{"formula": "B2AsSb", "sg": "P-4m2", "case": "-1% biaxial strain in the (001) plane", "xc": "WC", "ΔE vs. the undeformed cell [meV per atom]": 2.421, "average in-plane stress (tensile positive) [GPa]": -2.466}
{"formula": "W₃S₄Se₂", "case": "two-dimensional (2D) nanosheet, +1.5% uniaxial strain along a shortest lattice vector", "xc": "PBEsol", "lateral strain ε_lat (in-plane) [%]": -0.301}
{"formula": "ordered Ge₀.₅Si₀.₅O₂", "sg": "#187", "xc": "PBEsol+D3(BJ)", "remark": "doubtful: it includes the strain energy of another functional's geometry", "E_f [eV per atom]": -2.08}
{"formula": "ScInAl2O6", "sg": "R3", "case": "+2% biaxial strain in the (11-20) plane", "xc": "HSE06", "remark": "doubtful: the step to a band edge, which was taken from another method's bands, may not hold here", "computed band gap [eV]": 5.14}
{"formula": "CsO₃Cl", "sg": "#62", "case": "+1.2% biaxial strain in the (001) plane", "xc": "r²SCAN", "remark": "doubtful", "electron band mass [m₀]": 2.19}
{"formula": "BaCaHf₂O₆", "sg": "#38", "xc": "r²SCAN", "atomic volume [Å3/atom]": 14.2}
{"formula": "ordered Sn₀.₇₅Si₀.₂₅O₂", "sg": "#65", "case": "+3% uniaxial strain along [001], other dimensions held", "xc": "SevenNet-0 (machine-learned potential)", "ΔE vs. the undeformed cell [meV per atom]": 12.15, "uniaxial stress (tension positive) [GPa]": 11.03}
{"formula": "Ti₂PtNiSi₄", "sg": "#6", "xc": "LDA", "lattice parameter a [angstrom]": 5.303, "b lattice parameter [angstrom]": 3.620, "lattice parameter c [angstrom]": 5.904, "D_calc [g/cc]": 6.767, "mean distance to the closest neighbouring atom [angstrom]": 2.376, "interaxial angle β in the conventional cell [deg]": 90.64}
{"formula": "Pt2NiCu3", "sg": "P-3m1", "xc": "EAM (force field)", "remark": "without LO-TO splitting", "ω_max(Γ) [cm⁻¹]": 262}
{"formula": "VNbO4", "sg": "Cmmm", "xc": "PBEsol", "N(E) within ~0.2 eV of E_F [states/eV per atom]": 0.566, "degree of spin polarisation around E_F [%]": 82.07, "maximum atom-resolved spin moment [μB]": 1.183, "energy relative to the P21/c phase [meV per atom]": 15.29}
{"formula": "WMo₂Si₆", "sg": "#21", "case": "+3% biaxial strain in the (010) plane", "xc": "PBEsol", "ΔE vs. the undeformed cell [meV per atom]": 36.12, "average in-plane stress (tensile positive) [GPa]": 14.04}
{"formula": "tetragonal lanthanum dicarbide", "sg": "#139", "case": "+1.6% uniaxial strain along [001], other dimensions held", "xc": "WC", "lowest optical phonon frequency at Γ (imaginary shown as negative) [cm⁻¹]": 299.8}
{"formula": "SnSi₅Ge₆", "sg": "#5", "case": "+2% biaxial strain in the (010) plane", "xc": "PBE", "ΔE vs. the undeformed cell [meV per atom]": 7.155, "average in-plane stress (tensile positive) [GPa]": 2.398}
{"formula": "KRbMn2O3", "sg": "R-3m", "xc": "PBEsol", "remark": "not the ground state", "magnetic moment per atom [μ_B/atom]": 1.13}
{"formula": "ordered Cd₀.₅Zn₀.₅Te", "sg": "#156", "case": "+1.5% uniaxial strain along [11-20]", "xc": "bond-order (force field)", "remark": "without LO-TO splitting", "ω_max(Γ) [cm⁻¹]": 224}
{"formula": "wurtzite CdSe", "sg": "P63mc", "case": "+1% uniaxial strain along [0001], other dimensions held", "xc": "LDA", "ΔE vs. the undeformed cell [meV per atom]": 0.636, "uniaxial stress (tension positive) [GPa]": 0.916}